Computed values

monoclinic P (elemental phosphorus) in C2/m, (221) face; r²SCAN+rVV10; specific surface energy: 0.15 J/m2
orthorhombic Pr3Rh2Sn2 in Pbcm, (100) face; DFT-r2SCAN; specific surface energy: 0.95 J/m2
hexagonal PrRhIn in P-62m, (11-20) face; DFT-r2SCAN; specific surface energy: 1.16 J/m2
tetragonal Ni7AlAs2 in I4/mmm, (116) face, nonmagnetic calculation; DFT-r2SCAN; specific surface energy: 1.58 J/m2